Compound	Space group	System	Functional	Remark	Formation energy from the elements [eV atom⁻¹]	measured
V2WMoTe8	P-6m2	-	DFT-PBE	doubtful: it includes the strain energy of another functional's geometry	-0.21	-
rhombohedral HfFe₂PbO₆	R3, rhombohedral	-	DFT-PBEsol	-	-1.89	-
cubic CuAl	Pm3̄m, cubic	-	DFT (LDA)	doubtful: it includes the strain energy of another functional's geometry	-0.17	CuAl (C2/m): formation enthalpy = -9.8 kcal/mol, or -0.212 eV/atom (298 K)
monoclinic BiSb₃SeTe₅	Cm, monoclinic	-	PBE+D3(BJ)	-	-0.18	-
alpha-V2O5	Pmmn	-	DFT-PBEsol	-	-2.34	formation enthalpy = -2.311 eV/atom (298 K)
tetragonal TiNbHf₂O₈	I4̄2m, tetragonal	-	MACE-MPA-0+D3(BJ) (machine-learned potential)	-	-3.32	-
tetragonal ordered Hf₀.₅Zr₀.₅Al₃	I4mm, tetragonal	-	RPBE	doubtful: it includes the strain energy of another functional's geometry	-0.44	-
In3GaN4	Pm	-	rev-vdW-DF2	-	-0.13	-
RbNaO8I2	R-3m	-	DFT-PBE	doubtful: it includes the strain energy of another functional's geometry	-0.63	-
VHfS₄	-	sheet	PET-OMat-S (machine-learned potential)	-	-1.15	-
orthorhombic Sc₂AlN₃	Immm, orthorhombic	-	DFT-PBE	-	-1.58	-
tetragonal Sc₂MgGeO₆	P4/mmm, tetragonal	-	DFT-PBEsol	-	-2.34	-
HfVSe4	C2/m	-	optB86b-vdW	doubtful: it includes the strain energy of another functional's geometry	-0.97	-
rhombohedral Sn₂Si₃CGe₄	R3m, rhombohedral	-	DFT-PBEsol	-	0.39	-
monoclinic Au₇NaO₄	C2/m, monoclinic	-	SevenNet-l3i5 (machine-learned potential)	-	-0.22	-
TaC	P63mc	-	DFT-PBE	doubtful: it includes the strain energy of another functional's geometry	-0.09	TaC (Fm-3m): formation enthalpy = -143.6 kJ/mol (298 K)
trigonal Sn₂Si₆C₅Ge₃	P3m1, trigonal	-	DFT-r2SCAN	doubtful: it includes the strain energy of another functional's geometry	0.30	-
tetragonal ordered Hf₀.₅Ti₀.₅N	P4/mmm, tetragonal	-	DFT-r2SCAN	doubtful: it includes the strain energy of another functional's geometry	-1.96	-
NaBiSn2O6	P4mm	-	DFT-PBE	-	-1.46	-
tetragonal Ni₆FeMn	P4/mmm, tetragonal	-	vdW-DF	doubtful: it includes the strain energy of another functional's geometry	-0.07	-
hexagonal CuNb	P6̄m2, hexagonal	-	DFT (LDA)	-	0.26	-
trigonal Bi₂SbSe₃	P3̄m1, trigonal	-	PET-OMat-S (machine-learned potential)	-	-0.13	-
B2 CoGa	Pm-3m	-	DFT-PBEsol	-	-0.34	formation enthalpy = -71 kJ/mol, or -0.37 eV/atom (B2)
orthorhombic Ni₃Fe	Cmmm, orthorhombic	-	PET-OMat-S (machine-learned potential)	-	-0.04	-
rhombohedral BiScO₃	R32, rhombohedral	-	DFT-PBE	doubtful: it includes the strain energy of another functional's geometry	-2.29	-
Ga4Se3S	P-6m2	-	PET-MAD-S 1.6+D3(BJ) (machine-learned potential)	-	-0.72	-
cubic BAs	F-43m	-	DFT-r2SCAN	-	-0.11	-
Pb2SnTiO6	R3m	-	DFT-PBEsol	-	-1.91	-
orthorhombic PdPb₂O₃	Immm, orthorhombic	-	DFT (LDA)	-	-1.07	-
trigonal cesium aluminum molybdate	P3̄m1, trigonal	-	DFT-r2SCAN	doubtful: it includes the strain energy of another functional's geometry	-2.51	-
hexagonal SbVS₄	P6̄m2, hexagonal	-	DFT (LDA)	doubtful: it includes the strain energy of another functional's geometry	-0.43	-
rhombohedral AlMn₃Mg₂Se₈	R3̄m, rhombohedral	-	DFT-PBE	doubtful: it includes the strain energy of another functional's geometry	-0.74	-